DFT results

CrTiCN in P4mm; HSEsol; electronic DOS in a window of about ±0.2 eV centered on the Fermi energy: 0.207 states/eV per atom; spin polarization P close to the Fermi level: 33.15 %; max. atomic spin moment ms: 2.466 μ_B
Ti4ZnGa11 in P4mm; TASK; electronic DOS in a window of about ±0.4 eV centered on the Fermi energy: 0.264 states/eV per atom
WPd₆Zn in P4/mmm, neutral Pd_Zn, 32-atom cell, from the pure elements; HSE (remark: doubtful: it includes the strain energy of another functional's geometry); formation energy E_f: 1.45 eV
Bi₂Sb₄STe₈ in P1, As_Bi (next to 2 S and 4 Te), 1 in 4; HSE06+D3(BJ) (remark: doubtful: it includes the strain energy of another functional's geometry); substitutional energy: 0.89 eV
Sn4Si2Ge5N in Amm2, far pair; GGA-PBEsol; electronic DOS in a window of about ±0.4 eV centered on the Fermi energy: 0.209 states/eV per atom
Cs₂TiP₂ in Ibam, neutral Hᵢ, 30-atom cell; vdW-DF2; calculated HOMO-LUMO gap: 0.201 eV
Ti₂VC in P6₃/mmc; r²SCAN; electronic DOS in a window of about ±0.2 eV centered on the Fermi energy: 1.007 states/eV per atom
SrAg₂Te₂ in C2/c, (110) surface, 9.7 Å film; r2SCAN+D3(BJ)-ATM; E_surf: 0.39 J/m2
Ca₂Ir₄ZnP₃ in P4̄m2, neutral V_Ir (site 2 of 3), 30-atom cell; GGA-PBEsol; electronic DOS in a window of about ±0.4 eV centered on the Fermi energy: 0.426 states/eV per atom
SrPt₂GaGe in P4/nmm, neutral Gaᵢ, 30-atom cell, from the pure elements; GGA-PBEsol; formation energy E_f: 1.42 eV
BaPt₃ in C2/m, Hf_Ba (20-fold site), 1 in 9; HSE; electronic DOS in a window of about ±0.4 eV centered on the Fermi energy: 0.453 states/eV per atom
Nb₃Au in Pm3̄n, Sc_Nb, 1 in 24; GGA-PBEsol; electronic DOS in a window of about ±0.4 eV centered on the Fermi energy: 1.109 states/eV per atom